At the ωB97M-V/SMD//B3LYP-D4 level, the first intermediate in the aqueous oxidation of the Si-P bond of SiH2(OH)-PH2 (a cluster model of phosphorus-doped silicon) by peracetic acid (3 further explicit waters, etchant at 1 mol/L, multistep oxidation; at this point: with the bond whole after the oxidant has split) shows a Si(central)–P(leaving) Wiberg index of 0.80, a q_IAO(central Si) of 1.02 e and an IAO atomic charge on the departing P atom of 0.93 e.

At the ωB97M-V/SMD//B3LYP-D4 level, the third intermediate in the aqueous oxidation of the Si-P bond of SiH2(OH)-PH2 (a cluster model of phosphorus-doped silicon) by peracetic acid (3 further explicit waters, etchant at 1 mol/L, multistep oxidation; at this point: with the bond whole after the oxidant has split) shows a Si(central)–P(leaving) Wiberg index of 0.81, a q_IAO(central Si) of 0.99 e and an IAO atomic charge on the departing P atom of 0.99 e.